First-principles data

Formula & Space group & System & Functional & Remark & Result \\
\hline
reactant adduct in the vapor-phase protolysis step Ta(CH₃O)₃(NH₂)₂ + NH₃ → Ta(CH₃O)₂(NH₂)₃ + CH₃OH & - & multiplicity = 1 & ωB97X-D3(BJ) & - & length of the Ta–O bond that is cleaved in the reaction 1.95 angstrom; Ta-O Mayer bond order (bond broken by the reaction) 1.01; length of the H–N bond that is cleaved in the reaction 1.01 angstrom; H-N Mayer bond order (bond broken by the reaction) 0.96; Ta-N internuclear distance for the bond formed in going from reactants to products 2.38 angstrom; Ta-N Mayer bond order (bond formed by the reaction) 0.37 \\
magnesia & - & complex formed by titanium on the magnesium site and a magnesium vacancy defect, charge state -2, spin S = 1, roughly C2v local symmetry & DD-PBE0 on HSE06 geometries & - & sum of Mg atomic spin populations 0.06 electrons; sum of O atomic spin populations 0.24 electrons; sum of Ti atomic spin populations 1.69 electrons \\
O adatom on the Mo(321) surface with an initial C₆H₆ areal density of 1.2 nm⁻² & - & slab cell with a surface area of 1.67 nm² & RPBE//rev-vdW-DF2 & the same calculation in rev-vdW-DF2 missed its lab check on clean surfaces & formation energy referenced to gas-phase H₂O and H₂ -1.67 eV \\
amorphous ZnSnO3 & - & reaction Zn-O + H2O → Zn-OH + H-O of one molecule with one Zn-O bond, at one 1.99 Å bond picked as typical, with the attacked Zn bonded to 4 O, and the leaving O to 4 Zn at angles of 90°, 109° and 113° to the bond & r²SCAN on r²SCAN+rVV10 geometries & the same calculation in r2SCAN+rVV10 missed its lab check on reaction energies; a learned potential made the glass; other bonds change too; the search is unsure in glasses with a metal; the energy may include a settling of the glass; the search may have missed a lower form & energy of reaction from the separated gas molecule and glass, negative when energetically favored 1.53 eV \\
indium(III) phosphide & - & complex formed by sulfur on the phosphorus site and an indium vacancy defect, lowest-energy configuration for each charge state & hybrid DFT (HSE06) & the spin is unsure & lowest principal elastic dipole moment at charge 0 (positive sign: defect expands the lattice) -4.1 eV; P2 (q = 0), elastic dipole tensor eigenvalue with P1 ≤ P2 ≤ P3 (positive for expansion) -4.0 eV; largest principal value of the elastic dipole tensor in charge state 0 (positive for lattice expansion) 0.6 eV \\
gallium(III) phosphide & - & arsenic interstitial defect & G₀W₀@r²SCAN + r²SCAN relaxation energies & a lower state may be missing; the guest may have taken a host atom's site; not converged with the cell's size; not checked against measurements & charge-state transition level (+1/0) referenced to the VBM 0.75 eV \\
elementary step CH₂C(O)O* + * → CHC(O)O* + H* on Pt(111) & - & - & harmonic transition-state theory on RPBE//rev-vdW-DF2 & - & lg(k_fwd/s⁻¹) at 200 °C 9.9; lg(k_fwd/s⁻¹) at 300 °C 10.5; lg(k_fwd/s⁻¹) at 400 °C 11.0; common logarithm of the rate constant of the back reaction in s⁻¹ per site, at 300 °C and unit coverages 7.2 \\
rutile stannic oxide & P4₂/mnm, tetragonal & aluminum on the tin site, spin magnetic moments of 1 and 0 μB in charge states 0 and -1, respectively & DFT (r2SCAN) & such values missed their lab check & effective vibrational quantum ħΩ at charge 0 along the generalized coordinate Q between charge states 0 and -1 28 meV; E_rel (q = -1, from the q = 0 geometry) 0.38 eV; dimensionless Huang–Rhys coupling constant S for the defect relaxing in charge state -1 from its charge 0 geometry 6.2; effective vibrational quantum ħΩ at charge -1 along the generalized coordinate Q between charge states 0 and -1 39 meV; PL band width W(0 K) for electron capture by the 0 state 0.39 eV \\
In-Ga-O in the amorphous phase (In:Ga at. ratio 1:5) & - & Ga atom (bonded to 4 O at 1.80 to 1.91 Å), quenched structure 4, no defects & LAK on r²SCAN geometries & such values missed their lab check; a learned potential made the glass & ⁷¹Ga quadrupole coupling constant (C_Q) -17.0 MHz \\
bilayer of BiTeBr (Te-Bi-Br from the bottom) in AbC CbA stacking & - & sites labeled bottom to top, uppercase for anions and lowercase for cations & optB86b-vdW & not checked against measurements & electrostatic potential offset between vacuum plateaus (top minus bottom) -1541.2 mV \\
hafnia & Pca2₁, orthorhombic & complex formed by fluorine on the oxygen site and lanthanum on the hafnium site, charge -1, spin 1/2, on the O site with 3 Hf at a mean 2.10 Å, about C1 symmetry, nucleus: O with 4 Hf at 2.12 to 2.22 Å, 2.12 Å from the atom with the most spin & r²SCAN on HSE06 geometries & this charge is never the stable one; the electron may be partly the host's own & eQV_zz/h at the ¹⁷O nucleus 0.86 MHz; Voronoi atomic spin population ρ 0.093 electrons \\
zinc blende GaN with Be on 25% of the cation sites and Ge on 25% of the cation sites & - & stress-free, one quasi-random Ga24Be12Ge12N48 cell & DFT (r2SCAN) & not checked against measurements & unit-cell edge length a 4.359 angstrom \\
Co(tmeda)Cl₂* + H* → Co(tmeda)Cl* + HCl* on Co(0001) & - & tmeda: tetramethylethylenediamine & RPBE//rev-vdW-DF2 & this method puts whole depositions too far uphill; a bond is so stretched that an adsorbate may be little more than its pieces; a pose with a barely broken bond is lower & reaction energy at infinite separation of the adsorbed species 1.55 eV \\
diamond (carbon) & - & substitutional nickel impurity, charge +1, spin 1/2, about C2v symmetry, nucleus: C with 4 C at 1.51 to 1.55 Å, 2.62 Å from the atom with the most spin, mean of 4 alike & r²SCAN on HSE06 geometries & - & Voronoi atomic spin population ρ 0.009 electrons \\
H₃PO₄ attack on a TaO(OH)₂-OTaO(OH)₂ cluster representing Ta₂O₅ with Ta–O bond rupture in aqueous medium & - & 6 added explicit waters, c(etchant) = 1 mol/L, via initial addition of the new group to the metal & LC-ωPBE-D3(BJ)/SMD//B3LYP-D4 & this method missed its lab check; includes the metal's uptake of water; the metal may hold too few waters; forms with a further bridge, which can be much lower, were left out & relative Gibbs energy of the pre-reactive complex (25 °C, separated reactants as zero) -123.7 kJ/mol; relative Gibbs energy of TS1 (Ta-O formation, 25 °C, separated reactants taken as zero) -82.3 kJ/mol; Gibbs free energy at 25 °C of intermediate Int1 (after the metal binds a new ligand other than water, before bond cleavage) referenced to the infinitely separated reactants -149.4 kJ/mol; ΔG(IM2) relative to isolated reactants (bond unbroken, new metal-bound group other than H₂O, T = 25 °C) -115.4 kJ/mol; Gibbs energy ΔG at 25 °C of the third intermediate referenced to the separated reactants (uncleaved bond, new ligand other than water at the metal centre) -89.2 kJ/mol; fourth transition-state free energy with respect to infinitely separated reactants (tantalum–oxygen bond cleavage, 25 °C) -77.4 kJ/mol \\
silicon carbide & P6₃mc, hexagonal & interstitial H at the triple Shockley stacking fault (5,3) on (0001), 4H, Zhdanov sequence towards the Si face, q = +1 & r²SCAN (VASP) & a relaxation didn't converge & Bader atomic charge of H, minimum-energy site close to the fault's middle 0.1 e; shortest H–C distance at the lowest-energy site near the fault centre 1.114 angstrom \\
the reaction RuH2(PF3)* → RuH(PF3)* + H* on Al/Ru-terminated RuAl(110) & - & - & RPBE//rev-vdW-DF2 & this method puts whole depositions too far uphill; a ligand is bound by another atom than usual & reaction energy at infinite separation of the adsorbed species -0.34 eV \\
α-cristobalite SiO₂(101) surface with 4.9 single silanols/nm² & - & etch step (*O)3SiF + HF(g) → (*O)2SiF2 + *OH (HF breaking the Si-O back bond; biaxially strained by +2%), A_cell = 1.70 nm² & transition-state theory on HSE06-D3(BJ)//r²SCAN+rVV10 with a CCSD(T) cluster correction & r2SCAN+rVV10 missed its lab check on barriers; a higher saddle may lie on the way & log₁₀[r(1 Torr, 250 °C)/s⁻¹] for reaction from the gas phase (r per free site) -7.7; log₁₀[r(1 Torr, 600 °C)/s⁻¹] for reaction from the gas phase (r per free site) -3.6; log10(k/s⁻¹) for barrier crossing from the adsorbed state at 25 °C -16.1; log10(k/s⁻¹) for barrier crossing from the adsorbed state at 250 °C -3.8; log10(k/s⁻¹) for barrier crossing from the adsorbed state at 600 °C 2.8 \\
LiF surface with (100) orientation & - & ligand transfer F* + HfCl4 → Cl* + HfFCl3, which hands Cl to a top Li atom (originally bonded to 5 F), 1.18 nm² slab cell & ωB97M-V//r²SCAN+rVV10 & not checked against measurements & adsorption energy of the reactant in the initial state, negative when bound -1.01 eV; reaction energy from the separated reactants to the separated products 0.06 eV \\
the sublimation 1/2 In2(mmp)2(Me)4(s) → InC7H17O2(g) & - & molecular crystal, space group P21/c, 2 formula units per primitive cell & PBE0-D4//rev-vdW-DF2 & the same calculation in rev-vdW-DF2 missed its lab check on differences between like compounds & molar sublimation enthalpy Δ_subH_m(298 K) 136.4 kJ/mol \\
Ru(acac)3 adsorbed on Ru(0001) precovered with 15.7 Si per nm² & - & 1.59 nm² cell, acac: acetylacetonate & rev-vdW-DF2 & this method missed its lab check on clean surfaces; the search may have missed a lower arrangement of the layer & adsorption energy, with more negative values meaning stronger binding -1.18 eV \\
outward diffusion of B at the Al-terminated γ-TiAl(110) surface & - & indices of the four-atom cell, 1.5 B atoms/nm², from its most stable site 2.15 to 5 Å deep to that up to 2.15 Å deep & BEEF-vdW + harmonic transition-state theory on rescaled rev-vdW-DF2 geometries and vibrations & not checked against measurements; a whole plane shifted sideways, so it may depend on the slab's size & lg(k/s⁻¹) at 200 °C -7.7; lg(k/s⁻¹) at 300 °C -4.0; lg(k/s⁻¹) at 400 °C -1.4 \\
ordered Mg₀.₅Zn₀.₅Se & P4̄m2, tetragonal & ruthenium on the magnesium site, alloy with ordered site occupancies & r²SCAN+rVV10 with HSE06 band edges & - & highest stable charge state 2 e; lowest stable net charge -1 e \\
individual N atom on the (0001) surface of Zr & - & - & RPBE & the same calculation in r2SCAN+rVV10 missed its lab check on barriers; the adatom is metastable, as it's lower once it enters or rearranges the surface; the program warned about an electronic state; the slab's magnetism may be an artefact & adatom migration barrier for hopping in the most favorable direction 0.941 eV \\